We ran MS1 on Ca4TeO3 in Pm-3m (remark: doubtful: the cell and its end members may not have kept one structure) and found that its energy of mixing ΔE_mix (reference states: CaO and CaTe, both in space group Fm-3m) is 701.8 meV/atom. When Ca2TeO in P4/mmm is calculated with WC (remark: doubtful: it includes the strain energy of another functional's geometry), the energy of mixing ΔE_mix (reference states: CaO and CaTe, both in space group Fm-3m) is 709.6 meV/atom. When Ca4Te3O in Pm-3m is calculated with PBEsol0 (remark: doubtful: it includes the strain energy of another functional's geometry), the energy of mixing ΔE_mix (reference states: CaO and CaTe, both in space group Fm-3m) is 449.6 meV/atom.